Computed values

Crystal & Space group & Functional & Result \\
\hline
Hf2N & P-3m1 & r2SCAN & lattice constant a 3.225 Å; lattice constant c 5.162 Å; density 13.25 g/cm³; mean distance to the nearest neighbour 2.259 Å; shortest distance from Hf to another atom 2.259 Å \\
CuAgCdSiTe4 & I-4 & PET-OMat-S (machine-learned potential) & bulk modulus 43 GPa \\